Task: estimate the LDA on r²SCAN+rVV10 geometries result for a free-standing (110) thin film of cubic zinc blende GaN (space group F-43m), 10 cation layers thick (3 HF adsorbed per side per 57 Å², (2×2) surface unit cell, indices of the 4.5 × 4.5 × 4.5 Å bulk cell) (remark: not checked against measurements).
Answer: E_surf (mean of both faces, relative to the crystal and free HF at 0 K) -0.17 J m⁻², excess energy over bulk wurtzite (space group P63mc) and isolated HF at 0 K -18.4 meV per cation, bulk energy of the source polymorph relative to wurtzite (P63mc) 11.4 meV per cation and average adsorption energy E_ads per HF molecule, referenced to the clean slab (negative if favourable) -2.729 eV

Q: What does HISS give for O-site F in amorphous Ga-Zn mixed oxide ([Ga]:[Zn] = 5:1) (mean value over the sites) (remark: a learned potential made the glass; not checked against measurements; the sites that gave a value needn't be typical)?
A: The O-vacancy filling reaction energy vs. ½F2 (q_empty = 0, q_filled = +1, EF at CBM, favorable below zero) is -3.61 eV and the O-vacancy filling reaction energy vs. ½F2 (q_empty = +2, q_filled = +1, EF at CBM, favorable below zero) is -5.92 eV.

Q: What does transition-state theory on r²SCAN+rVV10 with PBEsol's prefactor give for the Co monomer on Ru(0001) with a quarter of the first-layer atoms replaced by Sb (remark: not checked against measurements; the slab's magnetism may be an artefact; the added element's arrangement is assumed)?
A: The k_hop per path along the easiest direction (T = 25 °C) is 47 s⁻¹, the k_hop per path along the easiest direction (T = 100 °C) is 6900 s⁻¹, the k_hop per path along the easiest direction (T = 250 °C) is 2e+06 s⁻¹ and the k_hop per path along the easiest direction (T = 400 °C) is 4.6e+07 s⁻¹.

Q: What does r2SCAN give for an In atom (bonded to 6 O; 3.93 Å from the defect) at interstitial H (charge -1; as H on metal; nearest metals Ga at 1.6 Å, In at 2.3 Å, In at 3.0 Å, Ga at 3.4 Å and In at 3.5 Å) in a-InGaO (In:Ga = 3:1) (remark: such values missed their lab check, which had only other elements; a learned potential made the glass; usually not the lowest form at this charge; includes a lasting rearrangement of the glass)?
A: The ¹¹⁵In NMR quadrupolar coupling parameter C_Q is 203 MHz and the quadrupolar asymmetry parameter ηQ is 0.74.

Q: What does rev-vdW-DF2 give for the dissociation of adsorbed PF into adsorbed F and P on Rh(100)?
A: The fluorine-phosphorus distance in the activated complex (bond being broken) is 2.15 Å, the imaginary frequency of the transition state (magnitude, rigid slab) is 157 1/cm, the transition-state net Bader charge of the adsorbate is -0.27 e and the ZPVE correction to the forward barrier height is -0.04 eV.

Q: What does ωB97M-V/C-PCM//B3LYP-D4 give for In–P bond scission in InCl2(H2O)-PH2, a molecular model of InP, via acidic hydrolysis with H3O⁺ in water (microsolvated by 3 additional H2O, c(etchant) = 1 mol/L, bond hydrolysis) (remark: this method missed its lab check; the change with temperature is unreliable; the metal has fewer neighbors than in many solids, so may react far more easily than its film; the metal may hold too few waters; ωB97M-V's barriers on metals are below measured ones)?
A: The common logarithm of the transition-state theory (TST) rate per bond per second in 1 molar etchant at 80 °C is 2.4 and the common logarithm of the transition-state theory (TST) rate per bond per second in 1 molar etchant at 160 °C is 2.5.

Task: estimate the HSE06 on r²SCAN geometries result for an O atom (bonded to 1 In and 2 Ga at 1.83 to 2.13 Å) in amorphous In-Ga oxide (In:Ga = 1:5) (defect-free, quenched sample 7) (remark: such values missed their lab check; a learned potential made the glass; the sign means little, as η is near 1).
Answer: oxygen-17 quadrupolar coupling C_Q -4.11 MHz

Task: estimate the HSE06 on r²SCAN geometries result for a Zn atom (bonded to 4 O; 2.15 Å from the defect) at an O vacancy (charge +2; the missing O was bonded to 2 In and 2 Zn; nearest metals Zn at 2.2 Å, Zn at 2.7 Å, In at 2.8 Å, In at 3.0 Å and Zn at 3.1 Å) in a-InZnO (In:Zn = 1:2) (remark: such values missed their lab check; a learned potential made the glass).
Answer: ⁶⁷Zn quadrupolar coupling constant C_Q 35.0 MHz

Task: estimate the PBEsol on HSE06 geometries result for interstitial O (charge 0; 3.2 Å into the amorphous InGaZnO4 from the interface; nearest its centre are O at 0.0 Å, O at 1.5 Å and In at 2.2 Å) in a stack of amorphous InGaZnO4 capped with amorphous SiO2 (remark: atoms' shifts narrowly missed their lab check; one small model of the interface; includes a wider rearrangement of the stack).
Answer: defect-induced initial-state O 1s core-level shift for one atom 1.5 Å from the defect center 1.45 eV, defect-induced initial-state In 3d core-level shift for one atom 2.2 Å from the defect center -0.05 eV, defect-induced initial-state In 3d core-level shift for one atom 2.6 Å from the defect center -0.34 eV, defect-induced initial-state Zn 2p core-level shift for one atom 2.6 Å from the defect center -0.26 eV, defect-induced initial-state Zn 2p core-level shift for one atom 2.7 Å from the defect center 0.21 eV and defect-induced initial-state O 1s core-level shift for one atom 2.8 Å from the defect center -0.11 eV

Q: What does HSE06 on r²SCAN geometries give for nickel on the indium sublattice at the In core of an undissociated 60° perfect dislocation in InP in F-43m, no. 216 (Burgers vector 1/2⟨110⟩, line along ⟨110⟩, glide plane (111), core structure: glide set, with a 5/7 ring and a single period, one defect per 16.7 Å of line) (remark: not checked against measurements)?
A: The equilibrium charge state q at the dislocation core for EF = E_VBM + Eg/2 is 0.00 e, the thermodynamically stable defect charge state in bulk, midgap Fermi level is -1 e, the charge transition level ε(0/-1) at the dislocation core, relative to the bulk VBM is 0.80 eV, the charge transition level ε(-1/-2) at the dislocation core, relative to the bulk VBM is 1.17 eV and the (0/-1) transition level above the bulk valence band maximum for the defect in bulk material is 0.23 eV.

Task: estimate the rev-vdW-DF2//r²SCAN+rVV10 result for the ligand transfer F* + Zn(acac)2 → acac* + ZnF(acac), which hands acac to a top Zn atom (originally bonded to 4 F and 1 O) on fluorinated wurtzite ZnO(10-10) with 11.9 F/nm² (1.34 nm² surface cell) (remark: r2SCAN+rVV10 missed its lab check on barriers; a higher saddle may lie on the way; a lower path may exist; crowded by its periodic images; the saddle may be that of another motion; the surface is metastable, as it has a lower form).
Answer: activation energy from the adsorbed state 0.78 eV, saddle-point energy relative to the separated reactants -0.42 eV and reverse barrier from the adsorbed products 0.85 eV

Q: What does r²SCAN+rVV10 give for anatase TiO2 co-doped with 2 La and 1 W on Ti sites per 16 formula units (lowest-energy config. found, stress σ = 0, s.g. P1) (remark: not checked against measurements)?
A: The O contribution to the valence band maximum is 0.94, the Ti contribution to the valence band maximum is 0.05, the normalized projection of the CBM onto Ti atoms is 0.91 and the normalized projection of the CBM onto O atoms is 0.05.

Task: estimate the rev-vdW-DF2 result for the band of the rock of CH3 bonded to C (mixed with the twist of CH2 bonded to C and S; the higher in wavenumber of 2 such; one mode per cell) at the reacting site after the step EtSH → SEt* + H* (EtSH dissociates at a bond to H) on bare Mo(110) (1.1 nm² cell) (remark: not checked against measurements; the product may have lower forms).
Answer: infrared band strength per cell for out-of-plane polarisation 0.2 km/mol

Q: What does HSE06 on r²SCAN+rVV10 geometries give for antipolar orthorhombic (Pbca) Hf0.5Zr0.5O2 with Y on 6.25% of the cation sites and P on 6.25% of the cation sites (stress-free, one quasi-random Hf14Zr14Y2P2O64 cell) (remark: not checked against measurements)?
A: The relative energy (polar Pca2_1 phase = 0) is 19.5 meV per formula unit.

Q: What does B3LYP-D4/C-PCM give for SiH3-SiH3 + H2O in water, Si-Si bond cleavage (cluster model of silicon) (no extra explicit H2O, [etchant] = 1 M, direct route, no adduct) (remark: this method missed its lab check)?
A: The rise in G at 25 °C evaluated between the same two points as the ωB97M-V barrier is 189.7 kJ/mol.

Task: estimate the HSE06 ΔSCF result for an O atom (bonded to 3 Hf at 2.03 to 2.27 Å; 4.6 Å from the defect's centre; 3.3 Å into the amorphous HfO2 from the interface) at an O vacancy with added H (charge +1; 1.7 Å into the amorphous HfO2 from the interface) in a stack of HfO2 film on the Si(001) substrate (remark: atoms' shifts narrowly missed their lab check; one small model of the interface; atoms move off their sites; the passivant doesn't stay bonded at the defect).
Answer: O 1s chemical shift relative to the same atom in the absence of the defect 0.37 eV

Q: What does r²SCAN+rVV10 give for an unsupported (-111) nanosheet comprising 6 cationic layers of m-ZrO2 (P21/c) (bare, 1 Nb_Zr + 1 N_O per 44 Å² cell, dopants in the second cation layer) (remark: not checked against measurements)?
A: The minimum separation d_min between niobium and nitrogen atoms is 2.02 Å and the mean change in the vectors of bonds distant from the dopant sites is 0.01 Å.

Q: What does rev-vdW-DF2 give for the reaction Co(Me-amd)2* → Co(CH3NC(CH3)NCH2)(Me-amd)* + H* on Co/Si-terminated CoSi(100) precovered with 3.8 I per nm² (1.56 nm² cell, Me-amd: N,N'-dimethylacetamidinate) (remark: this method missed its lab check on clean surfaces' barriers; the barrier may be far too high, as the path may not begin at the reactant's lowest pose; the search may have missed a lower arrangement of the layer; the clean surface was searched harder than the layer; it binds differently on the clean surface)?
A: The transition-state destabilisation relative to the clean surface, both energies referenced to the gas (positive = less stable) is 1.39 eV.

Q: What does rev-vdW-DF2 give for the reaction NiCp2* → Ni(Cp)* + (Cp)* on Ni(111) (remark: this method puts whole depositions too far uphill)?
A: The reaction energy with each species adsorbed separately is -1.81 eV.

Q: What does ωB97M-V/C-PCM//B3LYP-D4 give for the reaction Si(OH)3-OTi(OH)3 + H3PO4 (aqueous Si–O cleavage, Ti silicate cluster model) (microsolvated by 3 extra waters, 1 mol/L etchant, associative route) (remark: this method missed its lab check; the change with temperature is unreliable; the metal has fewer neighbors than in many solids, so may react far more easily than its film; the metal may hold too few waters; forms with a further bridge, which can be much lower, were left out)?
A: The common logarithm of the transition-state theory (TST) rate per bond per second in 1 molar etchant at 80 °C is 3.2 and the common logarithm of the transition-state theory (TST) rate per bond per second in 1 molar etchant at 160 °C is 4.0.

Task: estimate the HSE06 on r²SCAN geometries result for an In atom (bonded to 6 O at 2.05 to 2.40 Å) in amorphous In-Ga-Zn oxide (In:Ga:Zn = 3:1:1) (defect-free, quenched sample 6) (remark: such values missed their lab check, which had only other elements; a learned potential made the glass).
Answer: ¹¹⁵In NMR quadrupolar coupling parameter C_Q -215 MHz

Q: What does LAK on r²SCAN geometries give for Ge-doped BAs (F-43m, 6.25% of B sites substituted, 2.3×10²¹ cm⁻³) (periodic dopants in the neutral charge state, lattice vectors of the r2SCAN-relaxed undoped host, spin-orbit effects omitted) (remark: the same calculation in HSE06 missed its lab check)?
A: The theoretical Eg(doped) − Eg(undoped), taken between host-like band edges is -0.165 eV.

Q: What does r2SCAN give for a tungsten substitutional (W_C) in cubic diamond (C) (q = +2, W displaced from the lattice site after relaxation)?
A: The smallest eigenvalue of the on-site force-constant matrix of W is 34.5 eV/Å², the on-site force constant of W along the intermediate principal axis is 79.7 eV/Å² and the W self-force constant along the stiffest principal axis is 79.7 eV/Å².

Task: estimate the r2SCAN result for gallium-site gold (Au_Ga) in monoclinic Ga2O3 (Ga sublattice position coordinated by 6 O atoms, mean separation 2.00 Å, total spin magnetization 1 μB (charge state +1), 0 μB (charge state 0)).
Answer: mass-weighted displacement ΔQ between charge states +1 and 0 2.34 amu^½ Å and largest atom displacement on changing charge state, +1/0 0.29 Å